First-principles data

- tetragonal LaYCo2Bi4 (P4mm), superlattice period 1 + 1: EV93 density of states within about 0.4 eV of the Fermi energy 0.595 states/eV per atom, DOS spin polarization near E_F -9.48 %, largest atomic spin magnetic moment 1.052 μB